Simulation summary

Pt1 S2 Se2 Sn1 (C2), indium atom occupying a tin lattice site (InSn), 1 in 4 by r²SCAN -> a 8.455 Å, b 8.333 Å, c lattice constant 5.028 Å, average of the 6 shortest interatomic distances from the doping site 2.917 Å, volume change per atom -2.973 %
BN (F-43m), Pt substituting for B, 1 in 27 by mBJ -> calculated largest energy gap near the Fermi level 1.919 eV, calculated E_LUMO − E_HOMO 0.559 eV; vs experiment: undoped BN (zincblende, F-43m): band gap = 6.4 eV (300 K)
Zn₂SiO₄-II, copper atom occupying a silicon lattice site (CuSi), 1 in 4 by PBEsol+DMFT -> largest screened d-shell local moment in the paramagnetic phase 0.664 μB, maximum short-time (τ = 0) d-shell moment 1.036 μB
Hg1 Mg1 S2(010) surface (Pmc2₁), 7.0 Å film by vdW-DF (remark: doubtful: it includes the strain energy of another functional's geometry) -> surface energy per unit area 0.4 J/m²
K2 O4 Os1 Rb1(100) surface (I-4m2), 6.3 Å film by r²SCAN+rVV10 (remark: doubtful: the reference from which the result counts may be unsound) -> surface energy per unit area 0.6 J/m²
Hg1 Mg1 S3 Zn1(010) surface (Imm2), 8.0 Å film by r²SCAN -> calculated min. direct gap 1.899 eV
Ca5 Mn1 P4(010) surface (Cm), 6.1 Å film by PBEsol (remark: not the ground state) -> total magnetic moment per atom 0.4 Bohr magnetons per atom
SnS (P212121) by r²SCAN+SOC (remark: doubtful: it includes the strain energy of another functional's geometry) -> enthalpy of formation -0.5 eV atom⁻¹; vs experiment: SnS (Pnma): formation enthalpy = -0.518 eV/atom (298 K)